Computed values

tungsten on the gallium site with added hydrogen near the interface of a-Al₂O₃ on a-InGaZnO₄, 0.5 Å into the amorphous InGaZnO4 from interface 1; r²SCAN (remark: one site in one model; includes a wider rearrangement of the stack; the passivant doesn't stay bonded at the defect; not checked against measurements); passivation reaction energy (negative if exothermic) exchanging atoms with H2 molecules (Fermi level at mid-gap of amorphous InGaZnO4) -0.72 eV
an O vacancy with added H near the interface of amorphous SiO2 on amorphous InGaZnO4 (model 2), 6.4 Å into the amorphous InGaZnO4 from interface 2; HSE06 (remark: one site in one model; includes a wider rearrangement of the stack; a lower structure may be missing; the passivant doesn't stay bonded at the defect; not checked against measurements); passivation reaction energy (negative if exothermic) exchanging atoms with H2 molecules (Fermi level at mid-gap of amorphous InGaZnO4) -1.83 eV